First-principles data

[r²SCAN+rVV10] h-BN (monolayer, freestanding) with C_B and an adjacent H adatom: ground-state charge for electron chemical potential at midgap = 0.00 e
[HSE06] Ti on Mo's site beside an adatom of H in free-standing monolayer 2H-MoS2 (remark: a charge is only barely stable): ground-state charge for electron chemical potential at midgap = -1 e, upper end of the range of stable charges = 1 e, lowest accessible stable charge state q = -1 e
[dielectric-dependent range-separated hybrid r²SCAN] O adsorbed on free-standing single-layer 2H-MoTe2 (remark: a charge is only barely stable): ground-state charge for electron chemical potential at midgap = 0.00 e, upper end of the range of stable charges = 0.00 e, lowest accessible stable charge state q = -1 e
[rev-vdW-DF2] Rh_W defect in a free-standing 2H-WS2 monolayer: ground-state charge for electron chemical potential at midgap = 0.00 e
[r²SCAN+rVV10] O on an outer site of N in free-standing monolayer MoSi2N4: ground-state charge for electron chemical potential at midgap = 1 e
[HSE06] In on Ga's site in free-standing monolayer GaS: ground-state charge for electron chemical potential at midgap = 0.00 e, unique stable charge state = 0.00 e
[dielectric-dependent range-separated hybrid r²SCAN] Si_In in free-standing monolayer InSe: ground-state charge for electron chemical potential at midgap = 1 e, upper end of the range of stable charges = 1 e, lowest accessible stable charge state q = -1 e
[dielectric-dependent range-separated hybrid r²SCAN] F adatom defect in free-standing monolayer phosphorene: ground-state charge for electron chemical potential at midgap = 0.00 e, upper end of the range of stable charges = 1 e, lowest accessible stable charge state q = -1 e
[rev-vdW-DF2] an adatom of K on free-standing monolayer 1T-HfS2: ground-state charge for electron chemical potential at midgap = 1 e
[HSE06] intralayer Ti interstitial in free-standing monolayer 2H-WSe2: ground-state charge for electron chemical potential at midgap = 0.00 e, upper end of the range of stable charges = 1 e, lowest accessible stable charge state q = -1 e
[r²SCAN+rVV10] an adatom of N on free-standing monolayer 1T-SnS2 (remark: a further charge may be stable): ground-state charge for electron chemical potential at midgap = 0.00 e
[rev-vdW-DF2] S on Pd's site in free-standing monolayer PdS2 (pentagonal): ground-state charge for electron chemical potential at midgap = 0.00 e
[rev-vdW-DF2] H_Se defect in a free-standing 2H-MoSe2 monolayer: ground-state charge for electron chemical potential at midgap = 0.00 e
[r²SCAN+rVV10] S on Se's site in free-standing monolayer PdSe2 (pentagonal): ground-state charge for electron chemical potential at midgap = 0.00 e
[HSE06] vacancy of S beside a vacancy of S in the same plane in free-standing monolayer WSSe (Janus 2H): ground-state charge for electron chemical potential at midgap = 0.00 e, upper end of the range of stable charges = 0.00 e, lowest accessible stable charge state q = -1 e
[r²SCAN+rVV10] P on Se's site in free-standing monolayer 1T-HfSe2: ground-state charge for electron chemical potential at midgap = -1 e